## Cr4Zr2Si5 [Ibam], (101) surface
DFT-r2SCAN results
E_vac − EF: 4.06 eV